First-principles data

formula  case  theory  remark  result
beta-Si3N4  substitutional palladium on the silicon site, charge -3, spin 1/2, about C1 symmetry, nucleus: N with 3 Si at 1.72 to 1.77 Å, 4.73 Å from the atom with the most spin  PBEsol on HSE06 geometries  -  isotropic ¹⁴N hyperfine coupling a 4.79 MHz; axial ¹⁴N hyperfine coupling b (A∥ = a + 2b) 0.72 MHz; quadrupole coupling eQVzz/h of ¹⁴N -2.18 MHz; net spin on the atom (in its Voronoi cell) 0.015 electrons
wurtzite GaN  lithium–vacancy defect pair (Li_Ga–Vac_N), charge 0, spin 1/2, about Cs symmetry, nucleus: N with 4 Ga at 1.91 to 1.98 Å, 1.91 Å from the atom with the most spin, mean of 2 alike  HSE06 hybrid DFT  this charge is never the stable one  isotropic ¹⁴N hyperfine coupling a 7.43 MHz; axial ¹⁴N hyperfine coupling b (A∥ = a + 2b) 2.04 MHz; quadrupole coupling eQVzz/h of ¹⁴N 0.52 MHz; field-gradient asymmetry η 0.43; net spin on the atom (in its Voronoi cell) 0.041 electrons; net s spin on the atom (in its PAW sphere) 0.003 electrons